{"compound": "Ba₅Si", "space_group": "C2/m", "method": "r2SCAN meta-GGA", "remark": "metallic, and in good metals electrons carry most of the heat", "ratio of bulk modulus to shear modulus": 1.58, "vl [km/s]": 2.29, "transverse speed of sound [km/s]": 1.34, "vm [km/s]": 1.48, "Debye temperature (ΘD) [K]": 116, "minimum lattice contribution to the thermal conductivity [W/mK]": 0.19}
{"compound": "CrTiV₂O₁₀", "space_group": "P4̄m2", "method": "r2SCAN+rVV10", "ratio of bulk modulus to shear modulus": 1.79, "vl [km/s]": 5.70, "transverse speed of sound [km/s]": 3.23, "vm [km/s]": 3.59, "Debye temperature (ΘD) [K]": 459, "minimum lattice contribution to the thermal conductivity [W/mK]": 1.2}
{"compound": "Y2Ir3PdGa4", "space_group": "P-4m2", "method": "r2SCAN meta-GGA", "remark": "metallic, and in good metals electrons carry most of the heat", "ratio of bulk modulus to shear modulus": 4.85, "vl [km/s]": 4.24, "transverse speed of sound [km/s]": 1.70, "vm [km/s]": 1.93, "Debye temperature (ΘD) [K]": 220, "minimum lattice contribution to the thermal conductivity [W/mK]": 0.62}
{"compound": "VFe₄Ir", "space_group": "C2/m", "method": "r2SCAN meta-GGA", "remark": "metallic, and in good metals electrons carry most of the heat", "ratio of bulk modulus to shear modulus": 1.83, "vl [km/s]": 5.61, "transverse speed of sound [km/s]": 3.15, "vm [km/s]": 3.51, "Debye temperature (ΘD) [K]": 449, "minimum lattice contribution to the thermal conductivity [W/mK]": 1.2}